Task: estimate the TASK result for ordered Mg0.4Cd0.6S0.8Se0.2 (R3m) ((10-10) biaxial strain, ε = +0.75%).
Answer: calculated energy band gap 2.7 eV

Task: estimate the PET-OMAD-S (machine-learned potential) result for ordered In0.5Al0.5S (C2/c) (remark: without LO-TO splitting).
Answer: maximum zone-center phonon frequency (no LO-TO splitting) 489 cm⁻¹

Task: estimate the HSE06+D3(BJ) result for ordered Ta0.5Nb1.5Se (P4mm) ((001) biaxial strain, ε = -3%).
Answer: mean atomic volume 17 Å^3/atom

Task: estimate the WC result for ordered In0.25Ga0.75P (Pmm2) (remark: doubtful: it includes the strain energy of another functional's geometry).
Answer: formation energy from the elements -0.3 eV per atom